Calculated properties

Mn2FePtPd2 (No. 99), uniaxially strained by +3% along [110] / WC (remark: not the ground state) / theoretical electronic band gap: 0.0 eV
CdHg2Zn2Te5 (No. 160) / PBEsol / theoretical electronic band gap: 0.0 eV
Pt3Ni3Cd2 (No. 47) / HSE06 / cell volume per atom: 15 Å3/atom
C3H12AlN (No. 160) / MVS (remark: doubtful) / hole eff. mass (directional harmonic avg.): 3.575 m0